First-principles data

transition-state theory on ωB97M-V//r2SCAN+rVV10 predicts that the reaction [C5H13O2Si]* + Mo(cht)(CO)3 → [C5H13O2Si]Mo(cht)(CO)2* + CO (Mo(cht)(CO)3 = tricarbonyl(cycloheptatriene)molybdenum) at a full inhibitor layer of trimethoxy(propyl)silane (bound by Si(nPr)(OMe)3 + H* → SiC5H13O2* + CH4O; 2.8 per nm²), less one molecule per cell, on amorphous SiO2 surface bearing 4.1 OH groups per nm² (1.45 nm² cell, gas at 10 Pa) (remark: not checked against measurements; from a constrained structure, not a true saddle; one patch of a glass that a learned potential made; the constraint may raise the top; the slab has a lower form; with estimated vibrations) has a log10 of the rate constant of the reaction from the adsorbed state in s⁻¹ (250 °C) of -6.0. transition-state theory on HSE06-D3(BJ)//r2SCAN+rVV10 gives the reaction [C4H8O]* + Ru(PhEt)(Et-chd) → [C4H8O]Ru(PhEt)* + Et-chd (Ru(PhEt)(Et-chd) = (1-ethyl-1,4-cyclohexadiene)(ethylbenzene)ruthenium) at a full inhibitor layer of butanal (bound by butanal → C4H8O*; 0.9 per nm²) on a-Si3N4 with 4.3 NH2/nm² and 4.3 NH/nm² (1.16 nm² cell, gas at 10 Pa) (remark: not checked against measurements; a spectator ligand has slipped on or left its metal; from a constrained structure, not a true saddle; its edge-sharing tetrahedra may be unusually reactive; one patch of a glass that a learned potential made; the constraint may raise the top; the slab has a lower form; with estimated vibrations) a log10 of the rate constant of the reaction from the adsorbed state in s⁻¹ (250 °C) of -22.3.